{"formula": "ordered Hf0.5Zr0.5O2", "sg": "Pc", "case": "La–Y complex (La_Zr–Y_Zr), polar orthorhombic phase, Hf and Zr in alternate (001) planes, charge -1, spin 1/2, about C1 symmetry, nucleus: Zr with 7 O at 2.05 to 2.21 Å, 3.11 Å from the atom with the most spin", "xc": "DD-PBE0 on HSE06 geometries", "remark": "this charge is never the stable one; the isotropic part is numerically unsure by about 3 MHz; the isotropic part lacks core polarization", "⁹¹Zr isotropic hyperfine coupling constant [MHz]": 4.41}
{"formula": "monoclinic ZrO2", "sg": "P21/c", "case": "Al on Zr's site next to Hf on Zr's site, charge 0, spin 1/2, about C1 symmetry, nucleus: Zr with 7 O at 2.05 to 2.32 Å, 2.32 Å from the atom with the most spin", "xc": "DD-PBE0 on HSE06 geometries", "remark": "a lower, rearranged state exists; the isotropic part is numerically unsure by about 3 MHz; the isotropic part lacks core polarization", "⁹¹Zr isotropic hyperfine coupling constant [MHz]": 8.06}
{"formula": "α-Al2O3", "case": "Hf–Zr complex (Hf_Al–Zr_Al), charge +1, spin 1/2, about C3 symmetry, nucleus: Zr with 6 O at 2.02 to 2.18 Å, part of the defect and with the most spin", "xc": "PBEsol on HSE06 geometries", "remark": "hardly checked against measurements for such a metal; much of the isotropic part may be the PAW potential's error; the isotropic part is numerically unsure by about 3 MHz; the orbital term is left out, and may be large; the isotropic part lacks core polarization", "⁹¹Zr isotropic hyperfine coupling constant [MHz]": 12.5}
{"formula": "m-HfO2", "case": "Lu–Zr complex (Lu_Hf–Zr_Hf), charge 0, spin 1/2, about C1 symmetry, nucleus: Zr with 7 O at 2.01 to 2.27 Å, part of the defect, 3.8 Å from the atom with the most spin", "xc": "PBEsol on HSE06 geometries", "remark": "the isotropic part is numerically unsure by about 3 MHz; the isotropic part lacks core polarization", "⁹¹Zr isotropic hyperfine coupling constant [MHz]": 1.15}
{"formula": "cubic Y2O3", "case": "Zr–H complex (Zr_Y–H_i), charge -1, spin 1/2, on the Y site with 6 O at a mean 2.28 Å, about C1 symmetry, nucleus: Zr with 6 O at 2.15 to 2.26 Å, part of the defect and with the most spin", "xc": "HSE06", "remark": "hardly checked against measurements for such a metal; much of the isotropic part may be the PAW potential's error; the isotropic part is numerically unsure by about 3 MHz; the orbital term is left out, and may be large; the isotropic part lacks core polarization", "⁹¹Zr isotropic hyperfine coupling constant [MHz]": -60.4}
{"formula": "ZrSiO4", "sg": "I41/amd", "case": "La on Zr's site next to Y on Zr's site, charge 0, spin 1, about C1 symmetry, nucleus: Zr with 8 O at 2.05 to 2.30 Å, 2.12 Å from the atom with the most spin", "xc": "PBEsol on HSE06 geometries", "remark": "the defect's images may have set the spin's place; the isotropic part is numerically unsure by about 3 MHz; the isotropic part lacks core polarization", "⁹¹Zr isotropic hyperfine coupling constant [MHz]": 3.75}
{"formula": "rocksalt MgO", "case": "Zr incorporated on the Mg sublattice (Zr_Mg), charge +1, spin 1/2, about D4h symmetry, nucleus: Zr with 6 O at 2.10 to 2.18 Å, part of the defect and with the most spin", "xc": "DD-PBE0 on HSE06 geometries", "remark": "hardly checked against measurements for such a metal; much of the isotropic part may be the PAW potential's error; the isotropic part is numerically unsure by about 3 MHz; the orbital term is left out, and may be large; the isotropic part lacks core polarization", "⁹¹Zr isotropic hyperfine coupling constant [MHz]": 171}